{"compound": "TlCl", "space_group": "Pm3̄m", "system": "on the r2SCAN+rVV10 structure", "method": "PBE0", "calculated energy gap [eV]": 3.37, "experiment": "band gap = 3.22 eV (indirect)"}
{"compound": "wurtzite CdSe", "space_group": "P6₃mc", "method": "revPBE+D3", "calculated energy gap [eV]": 0.78, "experiment": "band gap = 1.7 eV (300 K)"}
{"compound": "CdI2-type TiCl₂", "space_group": "P3̄m1", "method": "vdW-DF-cx", "calculated energy gap [eV]": 0.00}
{"compound": "chalcopyrite AgInSe2", "space_group": "I-42d", "system": "on the r2SCAN+rVV10 structure", "method": "mTASK", "calculated energy gap [eV]": 1.29, "experiment": "band gap = 1.2 eV"}